Mg2RhGa (P63/mmc), Si substituting for Ga, 1 in 8; PBEsol; substitution energy -0.42 eV
tetragonal Zr₂AuAg (P4/mmm), neutral vacancy on the zirconium sublattice, 32-atom cell, from the pure elements; r2SCAN; defect formation energy 1.69 eV
Ba2TiSnO6 (Pmm2), S substituting for O (site 1 of 5), 1 in 24; HSE06; unit-cell parameter a 4.060 Å; b 8.064 Å; c lattice constant 4.222 Å; average distance from the dopant site to its nearest neighbor 2.322 Å; relative change in volume per atom 2.784 %
orthorhombic InAl₅P₆ (C222), neutral vacancy on the phosphorus sublattice (next to 3 Al and 1 In), 24-atom cell; r2SCAN; total magnetic moment per cell 0.997 Bohr magnetons; maximum site-projected spin moment 0.079 Bohr magnetons
tetragonal Y₄Sc₄CdIn₂₃ (I4/mmm); PBEsol; DOS within ~0.4 eV of E_F 0.425 states/eV per atom
tetragonal PdNi₄Cu₄(1 1 0) surface (I4/mmm), 10.7 Å film; HSE06; DOS within ~0.2 eV of E_F 0.228 states/eV per atom; spin polarization near the Fermi level -7.25 %; maximum site-projected spin moment 1.033 Bohr magnetons
HfCoSi (Pnma); r²SCAN+SOC; DOS within ~0.4 eV of E_F 0.638 states/eV per atom
monoclinic GeSiS₃ (P2₁/c), freestanding sheet, 1 layer; r2SCAN (remark: doubtful: it includes the strain energy of another functional's geometry); ΔE_f -0.55 eV atom⁻¹
monoclinic Cu₂CdSnS₃Se (Cm), neutral vacancy on the sulfur sublattice (site 1 of 2), 32-atom cell, from the pure elements; HSE06 (remark: doubtful: it includes the strain energy of another functional's geometry); defect formation energy 1.62 eV
rhombohedral HfTeHBr (R3m); rev-vdW-DF2; volume per atom 20.6 Å³/atom
cubic InN, indium-site erbium, 1 in 16; PBEsol; substitution energy -2.52 eV
cubic Sr₆GeO₈ (Fm-3m); MACE-MPA-0 (machine-learned potential); ΔE_f -2.65 eV atom⁻¹